LaTlI, point defect Sc(La) in a sheet, 1 in 8 by HSE06 (remark: doubtful: a reported test of magnetic order or of stability may not show what is said of it) → energy of substitution 1.46 eV
rhombohedral NaLiSn₂Br₆ in R3, point defect Ga(Sn) (site 1 of 2), 1 in 6 by LDA → total magnetization of the cell 1 Bohr magnetons, maximum local spin moment 0.319 Bohr magnetons
monoclinic Sr₃Ga₈ in C2/m, point defect Si(Ga) (site 2 of 4), 1 in 24 by PBEsol → near-Fermi-level density of states (DOS, window half-width ≈ 0.4 eV) 0.359 states/eV per atom
tetragonal MgIn₂Se₄(101) surface in I4̄2m, 15.5 Å film by HSE12 → calculated direct band gap 2.208 eV
hexagonal ScHfPd₄Ga₂ in P6̄m2 by rev-vdW-DF2 → near-Fermi-level density of states (DOS, window half-width ≈ 0.4 eV) 0.544 states/eV per atom
cubic V₆AlGe in Pm3̄, point defect As(Ge), 1 in 4 by BEEF-vdW → near-Fermi-level density of states (DOS, window half-width ≈ 0.4 eV) 1.360 states/eV per atom, spin polarization near EF -5.69 %, total magnetization of the cell 4.445 Bohr magnetons, maximum local spin moment 0.156 Bohr magnetons
orthorhombic TaAl₂ in Pnma, point defect Ti(Ta), 1 in 8 by PBEsol+DMFT → largest paramagnetic-state d-shell local moment at long times 0.143 Bohr magnetons, largest instantaneous d-electron local moment 1.624 Bohr magnetons
monoclinic Pb₆SeS₂Br₆ in C2/m by HSE06 → calculated bandgap 2.09 eV
tetragonal La₃Ti₂N₆(101) surface in I4/mmm, 11.6 Å film by HISS (remark: doubtful: it includes the strain energy of another functional's geometry) → E_surf 1.32 J/m²
tetragonal Cs₂MnFeC₆N₆ in I4/mmm by r2SCAN (remark: doubtful: the run may have ended in a false, metastable or unconverged electronic or spin state) → near-Fermi-level density of states (DOS, window half-width ≈ 0.4 eV) 0.256 states/eV per atom, spin polarization near EF -99.96 %
L12 TiPt3 in Pm-3m, Sc substituting for Pt, 3.7% Sc by OFR2 → near-Fermi-level density of states (DOS, window half-width ≈ 0.4 eV) 0.722 states/eV per atom
BaFeCoP2 in I-4m2, neutral Co vacancy, 25-atom cell by PBEsol+DMFT → largest paramagnetic-state d-shell local moment at long times 0.202 Bohr magnetons, largest instantaneous d-electron local moment 1.714 Bohr magnetons
In4GaPSb4 in Cm, (010) surface, 6.7 Å film by r2SCAN → EA 4.40 eV
tetragonal SrPbSe₂(110) surface in P4/mmm, 9.2 Å film by LDA → EA 3.67 eV
tetragonal Tl₅AgO₂S in P4/mmm by HSE06 (remark: doubtful: it includes the strain energy of another functional's geometry) → formation energy per atom -0.17 eV atom⁻¹
Mg2In9Ga in P4/mmm, neutral Mg interstitial, 24-atom cell, from the pure elements by HSE06 (remark: doubtful: it includes the strain energy of another functional's geometry) → defect formation enthalpy ΔHf 0.12 eV